DFT results

At the r²SCAN+rVV10 level, Pca2₁ HfO$_2$ with 6.25% Sc on cation sites and 3.12% H on anion sites (zero stress, one Hf$_{30}$Sc$_2$O$_{62}$H$_2$ special quasirandom structure (SQS)) shows an effective coordination number of Sc of 6.9, a mean bond length of Sc of 2.151 Å, an effective coordination number of Hf of 6.8, a mean bond length of Hf of 2.129 Å, an effective coordination number of O of 3.4 and a mean bond length of O of 2.128 Å.